compound	system	theory	remark	triply degenerate eigenvalue of the elastic dipole tensor (q = +1, EF = Ev, > 0 for dilatation of the crystal) [eV]
gallium monophosphide	Co_i, in the most stable geometry along its diffusion pathway	HSE06 hybrid DFT	a rival form or path lies close; not checked against measurements	3.7